First-principles data

At the r2SCAN+rVV10 level, monoclinic Eu(OH)2I (space group P21/m, monoclinic) shows an E_f of -1.84 eV/atom. At the DFT-r2SCAN level, rhombohedral LaY4Se5 (space group R-3m, rhombohedral) shows a C11 of 126 GPa, a C12 of 46.3 GPa, a C13 of 70.8 GPa, a C33 of 104 GPa, a C44 of 64.8 GPa and a C14 of 32.9 GPa. At the DFT-r2SCAN level, monoclinic Y4CAsSe2 (space group P2/m, monoclinic) shows a worst-axis ρ0λ of 30.1 ×10⁻¹⁶ Ω m². According to DFT-r2SCAN, KYMo2O8 (space group Pbcn) has an E_f of -2.64 eV/atom.